We ran mBEEF on a (10-10)-oriented ZnPd₂CoSc₄ surface (R-3m, rhombohedral) (film thickness 5.3 Å) and found that its work function Φ is 3.43 eV.
When a (101)-oriented Cu₄Au surface (I4/mmm, tetragonal) (film thickness 10.7 Å) is calculated with r²SCAN, the work function Φ is 4.59 eV.
We ran vdW-DF3-opt2 on a (11-20) film of Hf4Sb2AsP (about 8 Å thick, with N for the outermost P) and found that its work function Φ is 4.15 eV.
When the (100) surface of Co3PtPd2 (C2/m) (10.9 Å film) is calculated with GGA-PBEsol, the work function Φ is 4.91 eV.
When a (001)-oriented IrNbB₃ surface (Cmcm, orthorhombic) (film thickness 6.3 Å) is calculated with r²SCAN, the work function Φ is 5.07 eV.
We ran vdW-DF-C09 on a (110)-oriented Ti₃HfC₂N₂ surface (P4mm, tetragonal) (film thickness 4.4 Å) and found that its work function Φ is 3.00 eV.
When a (110)-oriented GaAgMgCa surface (F-43m, cubic) (film thickness 12.2 Å) is calculated with r2SCAN+SOC, the work function Φ is 3.39 eV.
We ran HSE on a (110) film of HfTiCu (about 11 Å thick) and found that its work function Φ is 4.04 eV.
We ran r²SCAN on the (110) surface of LaZn4 (Cmcm) (21.3 Å film) and found that its work function Φ is 3.55 eV.
When a (100)-oriented Zn₂Co₅Mn surface (I4/mmm, tetragonal) (film thickness 6.0 Å) is calculated with GGA-PBEsol, the work function Φ is 4.97 eV.
When the (11-20) surface of AgCu4Al3 (P3m1) (5.5 Å film) is calculated with HSE, the work function Φ is 4.09 eV.
We ran r2SCAN+D3(BJ)-ATM on the (100) surface of CrB-type ScSi (Cmcm) (5.9 Å film) and found that its work function Φ is 4.01 eV.
We ran r2SCAN+D3(BJ) on a two-dimensional (2D) nanosheet of TiHf₃Te₈ (R-3m, rhombohedral) (2 monolayers) and found that its work function Φ is 4.94 eV.
We ran r2SCAN+SOC on a (10-10)-oriented AgAu₅ surface (P-62m, hexagonal) (film thickness 8.6 Å) and found that its work function Φ is 5.04 eV.
We ran LDA on a (100)-oriented SnCoY surface (Pnma, orthorhombic) (film thickness 14.4 Å) and found that its work function Φ is 4.52 eV.
When a (0001)-cut slab of W₃Nb₄ (t_film ≈ 13 Å, surface ∥ parent {111}_cubic, outermost W → V) is calculated with r²SCAN (remark: doubtful), the work function Φ is 3.96 eV.
We ran HSE on a (100)-cut slab of SnHfSc (thickness ≈ 8 Å, indexed as {110} in the underlying tetragonal cell, Ti substituted for the outermost Sc) and found that its work function Φ is 3.75 eV.
When the (100) surface of LaCo2AsN (Cmcm) (7.5 Å film) is calculated with WC, the work function Φ is 3.55 eV.
We ran r²SCAN on a (110)-oriented WTa₅ surface (P4/mmm, tetragonal) (film thickness 6.9 Å) and found that its work function Φ is 4.85 eV.
When a (100)-oriented Ag₆Pd₂Mg surface (C2/m, monoclinic) (film thickness 11.5 Å) is calculated with r²SCAN, the work function Φ is 4.11 eV.
When a (010)-cut slab of AlIn₂NiIr₂Ti₃ (thickness ≈ 13 Å, indices referred to the ordered cell, Ga substituted for the outermost In) is calculated with GGA-PBEsol, the work function Φ is 4.34 eV.
We ran r2SCAN+D3(BJ) on a (11-20)-oriented SnInCu₆ surface (P-6m2, hexagonal) (film thickness 13.6 Å) and found that its work function Φ is 4.40 eV.
We ran rVV10 on a two-dimensional (2D) nanosheet of Zr₂SSeTe₂ (Pm, monoclinic) (2 monolayers) (remark: doubtful) and found that its work function Φ is 4.97 eV.
We ran GGA-PBEsol on a (010)-oriented Sc₂Fe₂CSn₂ surface (C2/m, monoclinic) (film thickness 5.1 Å) and found that its work function Φ is 3.83 eV.
We ran HSE on a (11-20)-cut slab of CuAuBa₂ (~9 Å thick, outermost Au replaced by Hg) and found that its work function Φ is 2.62 eV.
We ran r²SCAN on a (110)-oriented Ga₂Ni₅Pt₂ surface (C2/m, monoclinic) (film thickness 6.8 Å) and found that its work function Φ is 4.88 eV.
When a (010)-oriented IrPTe surface (Pmn2₁, orthorhombic) (film thickness 4.9 Å) is calculated with SOGGA (remark: doubtful), the work function Φ is 4.77 eV.
When a (010)-oriented Sn₃Au₃K surface (Pmmn, orthorhombic) (film thickness 11.5 Å) is calculated with r2SCAN+SOC, the work function Φ is 4.09 eV.
When a (100)-oriented Ga₂PdIrLa surface (P4/nmm, tetragonal) (film thickness 6.4 Å) is calculated with GGA-PBEsol, the work function Φ is 3.90 eV.
When a (10-10)-cut slab of Pd₂LaMgGe₂ (film thickness ~8 Å, plane indexed on the ordered lattice) is calculated with HISS+SOC, the work function Φ is 4.68 eV.
We ran GGA-PBEsol on a (11-20)-oriented NiPd₃Co₂ surface (P3m1, trigonal) (film thickness 3.9 Å) and found that its work function Φ is 4.71 eV.
When a (100)-oriented SnPt₂Ca₂ surface (Immm, orthorhombic) (film thickness 4.4 Å) is calculated with r2SCAN+SOC, the work function Φ is 3.29 eV.